Formula	Space group	System	Functional	Remark	Result
Ti2CN	I4_1/amd	substitutional Ru impurity at the Ti site, alloy with ordered site occupancies	r²SCAN	not checked against measurements	solution energy of Ru relative to bulk Ru and bulk Ti 4.15 eV
clean tungsten (110) surface	-	reaction [C2H3O2]* + Hf(OtBu)4 → OtBu* + [C2H3O2]Hf(OtBu)3* (Hf(OtBu)4 = tetrakis(tert-butoxo)hafnium) at a full inhibitor layer of acetic acid (bound by AcOH → C2H3O2* + ½ H2; 7.4 per nm²), less one molecule per cell,, supercell area 1.48 nm², p_gas = 10 Pa	transition-state theory on r2SCAN+rVV10	not checked against measurements; from a constrained structure, not a true saddle; with estimated vibrations	log10 of the forward prefactor in s⁻¹ at 250 °C, with the adsorbed state as the initial state 9.7; common logarithm of the forward reaction rate coefficient (per second, from the adsorbed state) at 250 °C -51.8
molecular H2 interstitial defect in amorphous GaZnO (Ga/Zn = 1/1)	-	averaged over sites adjacent to voids, EF at the CBM, relative to H2 gas	DD-PBE0	a learned potential made the glass; not checked against measurements	formation energy E_f of the intact H2 molecule with charge 0 0.21 eV
clean molybdenum (110) surface	-	reaction TaCl5 → TaCl4* + Cl* at a full inhibitor layer of aniline (bound by aniline → C6H6N* + ½ H2; 2.6 per nm²), less one molecule per cell,, supercell area 1.54 nm², p_gas = 10 Pa	transition-state theory on rev-vdW-DF2//r2SCAN+rVV10	not checked against measurements; the product can fall back, so it assumes a further step that takes 1 s; with estimated vibrations	log10(net TOF / s⁻¹) at 250 °C, without competing reactions -4.6; log10(net TOF / s⁻¹) at 400 °C, without competing reactions -3.6; log10(net TOF / s⁻¹) at 550 °C, without competing reactions -2.9
amorphous indium gallium zinc oxide with an atomic ratio of In:Ga:Zn = 2:1:1	-	O atom (bonded to 2 In and 1 Ga; 2.72 Å from the defect) at an O vacancy holding one H (charge -1; as H on metal; the missing O was bonded to 1 In and 2 Ga; nearest metals Ga at 1.9 Å, In at 2.0 Å, Ga at 2.7 Å, Zn at 3.1 Å and Zn at 3.3 Å)	r²SCAN	such values missed their lab check; a learned potential made the glass; it may ionize in a larger cell; metals trap two of the electrons, and in HSE06 such forms are almost never as stable as charge +1	oxygen-17 quadrupolar coupling C_Q -4.12 MHz; EFG asymmetry parameter η 0.27
oxygen vacancy in amorphous indium–gallium–zinc oxide (In:Ga:Zn atomic ratio 1:1:2)	-	structure 8, 162 atoms per cell	HISS + transition-state theory with r2SCAN prefactors	a learned potential made the glass; not checked against measurements; corrected for the glass's own relaxation	log10 of the defect diffusion coefficient in cm²/s for charge state +2 at 100 °C -24.0; log10 of the defect diffusion coefficient in cm²/s for charge state +2 at 200 °C -18.9; log10 of the defect diffusion coefficient in cm²/s for charge state +2 at 300 °C -15.5; log10 of the defect diffusion coefficient in cm²/s for charge state +2 at 400 °C -13.1
ZrO2 (polar orthorhombic Pca2₁) doped with Al on 6.25% of the cation sublattice and charge-balanced by vacancies on 1.56% of O sites	-	+3% biaxial strain relative to the polar phase's (001) plane, lowest-energy orientation for this phase, one Zr30Al2O63 SQS cell	r2SCAN+rVV10	not checked against measurements	smallest of the three pseudocubic lattice parameters 4.953 Å; pseudocubic lattice parameter bpc, with apc ≤ bpc ≤ cpc 5.195 Å; max(apc, bpc, cpc) 5.414 Å
pristine monoclinic ZrO2(-111)	-	surface O atom (bonded to 2 Zr, and to Hf of the adsorbate; level with the adsorbate-free surface's top heavy atom) beside the adsorbed product of the step Hf(NMe2)4 → Hf(NMe2)3* + NMe2*, coverage 0.75 × 10¹⁴ cm⁻²	HSE06 ΔSCF on r2SCAN+rVV10 geometries	its lab check passed, but had no case like this; the product may have lower forms	O 1s binding energy (referenced to the vacuum level of the adsorbate-free surface, calibrated to one measured line) 535.03 eV; O 1s binding energy shift relative to the substrate peak -0.15 eV
the reaction Rh(C2H4)2Cp(g) + SiHCl3(g) + 3/2 H2(g) → RhSi(s) + CpH(g) + 2 C2H4(g) + 3 HCl(g)	-	-	CCSD(T) with measured sublimation enthalpies and rev-vdW-DF2's formation energy of the solid	-	enthalpy change of the reaction at 298 K 0.71 eV
sphalerite-type Al0.75Sc0.25N with La occupying 12.5% of the cation sublattice	-	fully relaxed Al30Sc12La6N48 supercell, one special quasi-random structure	r2SCAN+rVV10	-	average effective coordination number of N 3.5; average first-shell bond length of N 1.967 Å
ZrO2 (polar orthorhombic Pca2₁) doped with Y on 6.25% of the cation sublattice and charge-balanced by vacancies on 1.56% of O sites	-	(111) film, εxx = εyy = -3%, single SQS cell (Zr30Y2O63)	GGA-PBEsol	not checked against measurements	mean strain-clamped static permittivity, electronic plus ionic 27.9; static dielectric constant perpendicular to the film plane at constant strain 27.5; direction-averaged optical permittivity 5.42; κ along the long axis a (static, fixed strain) 21.4; ε22^S (static) 27.0; clamped static relative permittivity along the polar axis c 35.3
nitrided SiO2 on the 4H-SiC{0001} faces	-	Si atom (bonded to 4 O at 1.58 to 1.80 Å; 3.0 Å from the defect's centre; 3.8 Å into the amorphous SiO2 from the interface at the Si face (0001) of 4H-SiC) at an O vacancy (charge +2; 5.4 Å into the amorphous SiO2 from the interface at the Si face (0001) of 4H-SiC) in a stack	r2SCAN ΔSCF on HSE06 geometries	atoms' shifts narrowly missed their lab check; one small model of the interface; atoms move off their sites; the frozen core made Si's shifts 12% too large in test molecules	defect-induced shift in the Si 2p binding energy of the same atom 1.94 eV
nickel monoaluminide	Pm-3m	diffusion of interstitial B	r²SCAN	not checked against measurements; one hop wasn't confirmed by a DFT saddle, so a barrier may be higher; a lower path may have been missed	3D migration energy barrier Em without zero-point correction 0.25 eV; ZPE-corrected migration barrier for 3D diffusion 0.22 eV
aqueous conversion of [TiO(C3H2O4)(H2O)3] (distorted octahedral, singlet, ligand bound by 2 carboxyl O) to [Ti(C3H2O4)(OH)2(H2O)2] (octahedral, singlet, ligand bound by 2 carboxyl O)	-	balanced by liquid water; ligand, in any protonation state: malonate	LC-ωPBE-D3(BJ)/SMD//B3LYP-D4 with no outer waters	not checked against measurements	standard-state Gibbs free energy change (25 °C) 2.0 kJ/mol
CH2C(CH)N* → CH2C(C)N* + H* on the Si-terminated (10-11) surface of hexagonal MoSi2	-	-	RPBE//rev-vdW-DF2	not checked against measurements	reaction energy with each species adsorbed separately 0.37 eV
P-for-Se substitution in a freestanding 1T-phase HfSe2 monolayer	-	-	r2SCAN+rVV10 + spin-orbit coupling	depends on the cell's size; one charge is never the lowest in HSE06 (negative U); such values missed their lab check	(+1/0) donor level above the valence band -0.70 eV; (+1/0) donor level below the conduction band 1.48 eV; ε(+1/0) − E_vac -6.42 eV
amorphous indium gallium zinc oxide with an atomic ratio of In:Ga:Zn = 1:2:1	-	O atom (neighbours Ga at 1.86 Å (which has 5 O), Zn at 1.88 Å (4 O), In at 2.20 Å (5 O); 3.08 Å from the defect) at an O vacancy (charge 0; the missing O was bonded to 3 In; nearest metals In at 1.8 Å, In at 2.0 Å, In at 2.6 Å, Ga at 3.4 Å and Ga at 4.0 Å), spectral broadening 1 eV, measured ZnO peak used as the energy calibration standard	r2SCAN with half a core hole	not checked against measurements; a learned potential made the glass; includes a lasting rearrangement of the glass	O K-edge absorption cross section at the 1st of 4 peaks 0.75 Mb; O K-edge absorption cross section at the 2nd of 4 peaks 0.87 Mb; O K-edge NEXAFS cross section at the 3rd of 4 maxima 0.90 Mb; O K-edge NEXAFS peak height (absolute cross section, 4th of 4 peaks) 0.77 Mb
WCl5 adsorbed on AlN(0001), with NH2 on three in four of the top Al atoms and NH3 on the rest	-	coverage 1.00 per nm², intact	ωB97M-V//r2SCAN+rVV10	not checked against measurements; the slab has an unscreened polarization field; a bond of the surface opens	E_ads (negative for stable adsorption) -1.00 eV
a-SiO2 with an OH site density of 4.1 sites/nm²	-	reaction O-[C5H13O2Si]* + MoF6 → O-MoF5* + [C5H13O2Si]F at a full inhibitor layer of trimethoxy(propyl)silane (bound by Si(nPr)(OMe)3 + H* → SiC5H13O2* + CH4O; 2.8 per nm²), surface cell area 1.45 nm²	r2SCAN+rVV10	an unconfirmed saddle; one patch of a glass that a learned potential made; the slab has a lower form	Bader charge of the reacting O atom at the transition state -1.46 e; Bader charge of the reacting Si atom at the transition state 3.21 e; Bader charge of the reacting Mo atom at the transition state 3.17 e; Bader charge of the reacting F atom at the transition state -0.74 e
4H-carborundum	-	complex of the F interstitial and a native C interstitial, 4H polytype, charge -2, spin 1/2, about Cs symmetry, nucleus: F with 4 Si at 1.91 to 2.05 Å, part of the defect, 2.39 Å from the atom with the most spin	HSE	in a test radical the isotropic part was over 25% off the all-electron value	¹⁹F principal hyperfine coupling constant (smallest in magnitude) -1.24 MHz; middle-magnitude ¹⁹F HFC tensor principal component -9.63 MHz; principal fluorine-19 hyperfine coupling of greatest magnitude -14.2 MHz; core contribution to the ¹⁹F Fermi-contact hyperfine coupling -1.74 MHz
initially bare rutile TiO2(110) surface at HBr coverage of 3.5 nm⁻²	-	reaction HBr(g) → HBr(surface, split or whole), 1.15 nm² supercell	r2SCAN+rVV10	not checked against measurements; sensitive to the slab's thickness	mean reaction energy between zero coverage and this coverage -1.36 eV; mean differential reaction energy over the coverage step from 2.6 per nm² to this coverage -1.14 eV
amorphous InGaZnO4 (cooled at 270 K/ps)	-	Ga atom (with a share of the trapped electrons; neighbours O at 1.85, 1.92 and 1.95 Å; nearest metal In at 2.62 Å; 2.16 Å from the defect) at an O vacancy holding one H (charge -1; as H on metal; the missing O was bonded to 1 In, 1 Ga and 2 Zn; nearest metals Zn at 1.8 Å, In at 2.0 Å, Ga at 2.2 Å, Zn at 2.3 Å and In at 3.4 Å)	HSE06 on r2SCAN geometries	such values missed their lab check; a learned potential made the glass; it may ionize in a larger cell; metals trap two of the electrons, and in HSE06 such forms are almost never as stable as charge +1; includes a lasting rearrangement of the glass	⁷¹Ga C_Q 18.4 MHz; EFG asymmetry parameter η 0.64
B4 zinc(II) oxide	-	substitutional Cd impurity at the Zn site	HSE	-	nearest-neighbour Cd–O distance, charge state 0 2.13 Å; displacement of Cd from the lattice site in charge state 0 0.01 Å
the gas-phase dissociation AsHF2⁻ → AsHF + F⁻	-	-	ωB97M-V//ωB97X-D3(BJ)	not checked against measurements	ΔE_diss(0 K) 2.08 eV
amorphous indium gallium zinc oxide with an atomic ratio of In:Ga:Zn = 10:1:1	-	O atom (bonded to 3 In and 1 Zn; 2.51 Å from the defect) at an O vacancy (charge +2; the missing O was bonded to 3 In and 1 Zn; nearest metals Zn at 2.3 Å, In at 2.3 Å, In at 2.4 Å, In at 2.7 Å and Zn at 3.1 Å)	r²SCAN	not checked against measurements; a learned potential made the glass; without the cell's charged background, about 0.2 eV higher per unit of positive charge; with the core hole its sign may differ	initial-state O 1s core-level binding energy shift relative to the O average in the defect-free film 0.60 eV; defect-induced initial-state shift in the O 1s binding energy of the same atom 0.65 eV
the gas-phase dissociation Ru(C2H4)(CO)4⁺ → Ru(C2H4)(CO)3⁺ + CO	-	-	ωB97M-V//ωB97X-D3(BJ)	not checked against measurements; far from the other functionals	ΔE_diss(0 K) 1.01 eV
amorphous Si2N2O with 1.7 NH2, 3.4 OH and 3.4 NH per nm²	-	etch step (*NH)2(*O)Si(OH) + HF(g) → (*NH)(*O)SiF(OH) + *NH2 (HF breaking the Si-N back bond), at the Si that starts bonded to O at 1.62, O at 1.66, N at 1.70 and N at 1.73 Å, whose 1.73 Å bond breaks, 1.18 nm² cell	transition-state theory on HSE06-D3(BJ)//r2SCAN+rVV10	r2SCAN+rVV10 missed its lab check on barriers; a higher saddle may lie on the way; its edge-sharing tetrahedra may be unusually reactive; one patch of a glass that a learned potential made; one site of one small amorphous model; the surface is metastable, as it has a lower form	log10 of the forward rate per vacant site (s⁻¹) from the gas at a reactant partial pressure of 1 Torr and 250 °C -1.0; log10 of the forward rate per vacant site (s⁻¹) from the gas at a reactant partial pressure of 1 Torr and 600 °C 0.2; base-10 logarithm of the first-order rate constant in s⁻¹ for reaction of the adsorbed reactant at 25 °C -6.6; base-10 logarithm of the first-order rate constant in s⁻¹ for reaction of the adsorbed reactant at 250 °C 1.5; base-10 logarithm of the first-order rate constant in s⁻¹ for reaction of the adsorbed reactant at 600 °C 5.8
gaseous In(O2CH)	-	name: (formato)indium	ωB97X-D3(BJ)	-	charge on the In atom from Hirshfeld population analysis (HPA) 0.43 e; Hirshfeld charge on the formato ligand -0.43 e
amorphous In-Zn oxide (In:Zn = 1:3)	-	O atom (bonded to 2 In and 2 Zn at 1.93 to 2.22 Å), defect-free, quenched sample 3	LAK on r2SCAN geometries	such values missed their lab check; a learned potential made the glass; the sign means little, as η is near 1	oxygen-17 quadrupolar coupling C_Q 2.36 MHz
gas-phase dissociative electron attachment e⁻ + SnEt2Cl → SnEt2 + Cl⁻	-	-	B2GP-PLYP-D3(BJ)//ωB97X-D3(BJ)	not checked against measurements	minimum energy thermochemically required for the reaction at 0 K -0.48 eV
HfOsSi	Ima2	relaxed using the r2SCAN functional, c the shortest axis and b the longest	r2SCAN + Boltzmann transport with a constant mean free path	this method missed its lab check; so anisotropic that a polycrystal's value can lie far from the mean	apparent Hall density at T = 295 K based on the magnitude of the average RH 1.17 ×10²² cm⁻³; Hall mobility at 295 K divided by the mean free path in nm 1.59 cm²/Vs
molecular O2 interstitial defect in amorphous InZnO (In/Zn = 5/1)	-	mean over sites beside voids	HSE	a learned potential made the glass; not checked against measurements, and a related check on crystals missed	effective two-electron correlation energy (U_eff) 0.45 eV